First-principles data

monoclinic Sr₂Rh₂Sb (space group No. 15) was studied in r2SCAN+rVV10, where its incompressibility equals 73 GPa. Within r2SCAN+rVV10, tetragonal Ba₃Sn₂ (space group No. 96) is found to have an incompressibility of 29 GPa. monoclinic Mg₇In₅ (space group No. 12) was studied in DFT-r2SCAN, where its incompressibility equals 44 GPa. Within DFT-r2SCAN, BaYPd8B2 (space group P6/mmm) is found to have an incompressibility of 130 GPa. orthorhombic HgZn₂S₃ (space group No. 43) was studied in r2SCAN+rVV10, where its incompressibility equals 74 GPa. Within DFT-r2SCAN, cubic Mn₂₄Al₅ (space group No. 217) is found to have an incompressibility of 74 GPa. Within DFT-r2SCAN, monoclinic Sr₃Cu₂Ga₃ (space group No. 12) is found to have an incompressibility of 39 GPa. Within DFT-PBEsol, SrNb4O6 (space group P4/mmm) is found to have an incompressibility of 209 GPa.